First-principles data

Formula, Space group, System, Functional, Remark, Result
wurtzite gallium(III) nitride, P6_3mc, "complex of manganese on the gallium site and a hydrogen interstitial, defect charge 0, electron spin 5/2, point symmetry close to C_3v", PBEsol on HSE06 geometries, -, net spin on all the Ga atoms 0.16 electrons; net spin on all the H atoms 0.14 electrons; net spin on all the Mn atoms 4.15 electrons; net spin on all the N atoms 0.56 electrons
low-cristobalite SiO2(101) with 4.9 F per nm², -, "ligand transfer F* + Zn(acac)2 → acac* + ZnF(acac), which hands acac to a top Si atom (originally bonded to 3 O and 1 F), in-plane supercell area: 1.63 nm2", rev-vdW-DF2//r2SCAN+rVV10, not checked against measurements, adsorption energy before reaction (negative if bound) -0.46 eV; reaction energy (from the separated reactants to the separated products) 0.89 eV
transition state in the aqueous cleavage of the Si-H bond of Si(SiH3)3-H (a cluster model of silicon) by water, -, "1 further explicit water, in pure water, direct path with no adduct; at this point: Si-O forms, Si-H breaks and 2 H transfers", ωB97M-V/SMD//B3LYP-D4, -, Si-H Wiberg bond order (bond to the leaving group) 0.45; intrinsic atomic orbital charge on the central Si 0.46 e; intrinsic atomic orbital charge on the leaving H -0.31 e; Si-O Wiberg bond order (forming bond) 0.59
a-In-Zn-O (cation ratio In:Zn = 1:2), -, "O atom (bonded to 2 In and 1 Zn; to 2 In and 2 Zn without the defect; 2.88 Å from the defect) at an O vacancy with one H 2.9 Å away (charge -1; as H on metal; the missing O was bonded to 1 In and 3 Zn; the metals nearest to the vacant site are Zn at 1.5 Å, Zn at 1.6 Å, Zn at 1.9 Å, In at 2.7 Å and In at 2.9 Å)", DFT-r2SCAN, "not checked against measurements; a learned potential made the glass; metals trap two of the electrons, and in HSE06 such forms are almost never as stable as charge +1; without the cell's charged background, about 0.2 eV higher per unit of positive charge; with the core hole its sign may differ", initial-state O 1s binding-energy shift (relative to its element's mean in the defect-free film) -0.30 eV; initial-state O 1s binding-energy shift (relative to the same atom without the defect) 0.15 eV
6L WSe2 with layer sequence AbA–BcB–CaC–BcB–AbA–BcB (bottom to top), -, "stacking listed bottom to top, anions in uppercase", rev-vdW-DF2 with spin-orbit coupling, not checked against measurements, mean electrostatic potential at layer 2's atoms minus layer 1's (from the bottom) -42.5 mV; mean electrostatic potential at layer 3's atoms minus layer 2's (from the bottom) -50.9 mV; mean electrostatic potential at layer 4's atoms minus layer 3's (from the bottom) 50.9 mV; mean electrostatic potential at layer 5's atoms minus layer 4's (from the bottom) 51.6 mV; mean electrostatic potential at layer 6's atoms minus layer 5's (from the bottom) -60.0 mV
amorphous LaAlO3 network, -, "one H2O molecule, solute at rest in its lowest-energy site in one amorphous cell, centred 2.41 Å from the nearest atom of the solute-free host, minimum solute–host separation r(H–O) = 1.53 Å", r2SCAN+rVV10, "a learned potential made the glass; for the intact gas, which may also react with the glass", Bader charge of the molecule -0.06 e; longest bond length in the molecule 1.020 Å; largest displacement of an atom of the glass 0.50 Å; strain energy of the glass 0.35 eV
amorphous Ga2O3 network, -, "reaction Ga-O + HF → Ga-F + H-O of one molecule with one Ga-O bond, for one representative 1.84 Å Ga–O bond, attacked Ga coordinated by 5 O, leaving O by 3 Ga, at 99° and 129° to the breaking bond", transition-state theory on r2SCAN+rVV10, not checked against measurements; a learned potential made the glass; other bonds change too; may be several orders of magnitude too high; the search is unsure in glasses with a metal; the attacked bond doesn't fully break; no tunnelling or back reaction, "log10 of the rate constant in s⁻¹ (once the molecule is beside the bond, 25 °C) -11.1; log10 of the rate per bond in s⁻¹ (in equilibrium with the gas at 1 bar, 25 °C) -11.1"
Mo dissolved interstitially in a-SiCN:H with 21% H, -, "total charge 0, sample mean over the set of cells", DFT-r2SCAN, the glass is a bond-switching model, Bader charge of Mo (at the transition state of migration) 1.18 e; net spin moment (at the transition state of migration) 1 μB; distance from Mo to its nearest atom (at the transition state of migration) 1.81 Å; strain energy of the glass (at the transition state of migration) 3.70 eV